Crystal, Space group, Theory, Shear modulus [GPa], Young's modulus [GPa], Poisson ratio, Density [g/cm³], Hydrostatic bulk modulus [GPa], Universal anisotropy index
BaSrZn3, "Cmcm, No. 63", r²SCAN+rVV10, 10.4, 26.8, 0.29, 4.79, 19.2, 1.1